Calculated properties

DFT-PBEsol predicts that CoAl3 (space group P-3m1) has a second-order elastic constant C12 of 83.92 GPa, a second-order elastic constant C13 of 66.12 GPa, a second-order elastic constant C33 of 233.2 GPa, a second-order elastic constant C44 of 32.27 GPa, a maximum local spin moment of 0.438 Bohr magnetons and a Poisson's ratio from the Hill-averaged bulk and shear moduli of 0.328.